Calculated properties

formula  theory  energy from the start [eV]
Si: silicon with 1 Al and 1 F added, in charge state +1, structure 7fee18  Ours   (PBEsol)  -0.19
C: diamond with 1 S, 2 Si and 1 H added, and 3 C removed, in charge state −1, structure ba7e73  Ours   (PBEsol)  -7.01
GaN: GaN with 1 F, 1 O and 2 H added, and 1 Ga and 1 N removed, in charge state −1, structure 92f3f2  Ours   (PBEsol)  -0.48
TiN: the TiN(001) surface with 2 Cl and 1 H added, and 1 Ti removed, structure 2eeb20  DFT-r2SCAN  -0.99
MgO: MgO with 1 B, 1 O and 2 H added, and 2 Mg removed, in charge state −1, structure 0a50e7  Ours   (PBEsol)  -7.48
SiO2: α-quartz with 1 N, 2 Na and 2 H added, and 1 O removed, in charge state +1, structure efddf3  DFT-r2SCAN  -2.98
MoS2: monolayer MoS2 with 1 Mo, 1 N and 2 O added, and 2 S removed, structure 80e487  Ours   (PBEsol)  0.07
Al2O3: α-Al2O3 with 1 Mg and 2 H added, and 1 Al removed, in charge state +1, structure cb226b  Ours   (PBEsol)  0.20